DFT results

Calculations on zinc-blende CdSe (space group F-43m) (+2.4% biaxial strain in the (110) plane, other dimensions held) with PBEsol+D3(BJ) yield a calculated band gap of 0.38 eV. In the lab, unstrained CdSe (sphalerite, F-43m) shows a band gap of 1.7 eV (300 K, direct).
With HSE06 hybrid DFT, we obtain for In$_{6}$N$_{3}$PAs$_{2}$ (space group P31m) (at a pressure of 2 GPa) a calculated band gap of 0.00 eV.
With DFT-LDA, we obtain for Ir$_{10}$MoTa (space group C2/m) a calculated band gap of 0.00 eV.
With HSE12, we obtain for AlGa$_{2}$InAs$_{2}$P$_{2}$ (space group P2) a calculated band gap of 2.00 eV.